Relaxed structures from a DFT study of Sc on Al's site next to interstitial N in AlN (P63mc)

They can include metastable forms, forms that only their symmetry keeps from distorting, and reference structures, such as a clean host or a free molecule. Many lattices were held, and may come from another functional. Learned potentials proposed many of the starting structures, and made any amorphous part.

A supercell with the defect (79 Al, 81 N and 1 Sc atoms, charge -1), relaxed in r2SCAN:
161
Lattice="-12.4285 0 0 6.2142 -5.3817 9.9579 -1.5536 13.4542 0" pbc="T T T"
Al -12.43 1.788 0
Al -9.321 1.787 0.012
Al -10.869 4.475 0.012
Al -7.771 4.485 0.009
Al -9.327 7.176 0.014
Al -6.215 7.173 0.007
Al -3.107 7.171 0
Al -7.765 9.859 0.008
Al -4.666 9.86 0.001
Al -12.431 12.55 0.006
Al -9.32 12.559 0.011
N -0.006 6.952 1.817
N -10.699 9.968 1.832
N -1.741 9.97 1.813
N -10.875 -0.909 1.907
N -7.737 -0.865 1.896
N -4.66 -0.888 1.888
N -1.578 -0.859 1.888
N -9.313 1.776 1.906
N -6.205 1.808 1.891
N -3.124 1.795 1.884
N 0.001 1.781 1.898
N -10.853 4.435 1.9
N -1.574 4.434 1.898
N -7.767 4.482 1.907
N -4.663 4.491 1.897
N -9.328 7.173 1.914
N -6.215 7.171 1.907
N -3.104 7.174 1.907
N -7.735 9.869 1.893
N -4.696 9.871 1.895
Sc 0.014 8.974 2.412
Al -10.874 0.884 2.495
Al -7.747 0.906 2.494
Al -4.664 0.898 2.484
Al -1.569 0.913 2.483
Al -9.308 3.563 2.498
Al -6.211 3.595 2.49
Al -3.125 3.574 2.486
Al 0.005 3.572 2.485
Al -10.874 6.23 2.511
Al -1.559 6.224 2.481
Al -7.773 6.276 2.502
Al -4.66 6.28 2.495
Al -9.281 8.982 2.514
Al -6.216 8.968 2.496
Al -3.145 8.989 2.482
Al -10.838 11.692 2.512
Al -7.758 11.661 2.484
Al -4.663 11.669 2.479
Al -1.59 11.684 2.506
N 0.587 8.447 4.313
N -0.151 9.736 4.312
N -6.179 -1.78 4.386
N -3.114 -1.781 4.389
N -9.23 -1.706 4.396
N -0.092 -1.65 4.398
N -7.728 0.917 4.393
N -4.661 0.909 4.389
N -1.584 0.946 4.383
N 1.559 0.889 4.392
N -9.284 3.536 4.396
N -6.205 3.601 4.391
N -3.128 3.591 4.388
N 0 3.562 4.391
N 1.631 6.119 4.399
N -1.565 6.234 4.39
N -7.762 6.276 4.398
N -4.654 6.286 4.395
N -9.203 8.999 4.396
N -6.191 8.97 4.391
N -3.134 8.979 4.392
Al 1.607 9.895 4.946
Al -7.713 -0.868 4.986
Al -4.655 -0.883 4.979
Al 1.566 -0.931 4.963
Al -1.607 -0.821 4.992
Al -9.304 1.757 4.976
Al -6.202 1.817 4.989
Al -3.124 1.813 4.98
Al 0 1.773 4.977
Al -1.564 4.447 4.976
Al 1.591 4.39 4.988
Al -7.764 4.484 4.984
Al -4.664 4.499 4.986
Al 0.058 6.928 5.034
Al -9.342 7.196 4.961
Al -6.214 7.182 4.975
Al -3.093 7.182 4.978
Al -7.718 9.887 4.991
Al -4.676 9.877 4.984
Al -1.728 10.038 5.035
N -6.199 -3.58 6.892
N -3.111 -3.584 6.885
N -0.039 -3.575 6.909
N 3.115 -3.586 6.867
N -7.748 -0.896 6.885
N -4.657 -0.895 6.878
N -1.571 -0.881 6.894
N 1.552 -0.907 6.875
N -6.209 1.803 6.895
N -3.109 1.796 6.874
N -0.003 1.781 6.88
N 3.109 1.775 6.872
N -7.765 4.479 6.891
N -4.664 4.486 6.891
N -1.555 4.47 6.874
N 1.555 4.455 6.886
N -0.01 7.128 6.908
N -9.331 7.176 6.869
N -6.214 7.182 6.871
N -3.104 7.175 6.877
Al -7.773 6.29 7.45
Al -0.002 8.965 7.418
Al -6.206 -1.792 7.479
Al -3.11 -1.793 7.48
Al -0.007 -1.778 7.48
Al 3.112 -1.799 7.451
Al -7.768 0.889 7.466
Al -4.653 0.894 7.468
Al -1.56 0.905 7.483
Al 1.554 0.884 7.463
Al -6.213 3.592 7.502
Al -3.107 3.582 7.467
Al -0.001 3.573 7.472
Al 3.107 3.566 7.464
Al -4.664 6.289 7.461
Al -1.567 6.26 7.483
Al 1.565 6.258 7.475
Al -6.214 8.969 7.478
Al -3.121 8.964 7.486
Al 3.106 8.973 7.452
N 1.548 -4.489 9.338
N 4.643 0.88 9.349
N 3.09 3.571 9.347
N -7.771 6.3 9.338
N -4.659 6.298 9.348
N -4.658 -4.488 9.376
N -1.556 -4.486 9.376
N 4.659 -4.48 9.357
N -6.21 -1.795 9.376
N -3.103 -1.803 9.375
N -0.003 -1.786 9.375
N 3.102 -1.796 9.357
N -4.642 0.881 9.351
N -1.556 0.898 9.38
N 1.55 0.895 9.367
N -6.213 3.586 9.428
N -3.093 3.576 9.351
N -0.003 3.58 9.365
N -1.561 6.27 9.374
N 1.557 6.271 9.37
Al 0.003 -3.588 9.946
Al 3.099 -3.591 9.938
Al -6.215 1.737 9.937
Al -4.618 4.51 9.941
Al 4.614 4.511 9.932
Al -0.001 7.175 9.945
Al 1.555 -0.897 9.955
Al 4.655 -0.91 9.957
Al 3.106 7.183 9.956
